First-principles data

Fe2Pd3Cu (P4/mmm, No. 123) / GGA-PBEsol / total magnetic moment per atom: 1.12 μB/atom
YNiC2 (Amm2, No. 38) / PET-OMat-S (machine-learned potential) / cell volume per atom: 12.2 Å³/atom
CuAuIn2Te4 (I-4, No. 82) / DFT-LDA / cell volume per atom: 30.9 Å³/atom
TiAs2O6F2 (P-3m1, No. 164) / HSE06+D3 / largest normal-mode wavenumber at the simulation cell's Brillouin-zone center: 1064 1/cm
Nb2RuCo (P4/mmm, No. 123) / HISS / cell volume per atom: 14.7 Å³/atom
ZrSn3S7Se (P3m1, No. 156), +3.38% shear strain between [11-20] and [1-100] / HSE06+D3(BJ) / theoretical lowest direct bandgap: 1.651 eV / elastic strain energy: 4.267 meV per atom / shearing stress: 1.838 GPa
Cu3In (Pm-3m, No. 221) / PET-OMAD-S (machine-learned potential) / bulk elastic modulus: 116 GPa
TiSi3O8 (P2/m, No. 10) / PET-OMAD-S (machine-learned potential) / G_VRH: 176.6 GPa / Hill-averaged Young's modulus: 433.8 GPa / Poisson's ratio (Hill): 0.228 / longitudinal wave velocity of the polycrystalline aggregate: 10.86 km/s / v_t (polycrystal): 6.442 km/s / θ_D^el: 1042 K
TaWIr6 (P4/mmm) / r²SCAN / DOS near E_F (about ±0.2 eV): 0.393 states/eV per atom
Zr3Sn (P63/mmc, No. 194) / r²SCAN / E_f: -0.40 eV per atom
SnGe8Si3 (P3m1, No. 156) / HSEsol / theoretical lowest direct bandgap: 0.173 eV
Sr2HgP2 (I4/mmm, No. 139) / r2SCAN0 / cell volume per atom: 31.1 Å³/atom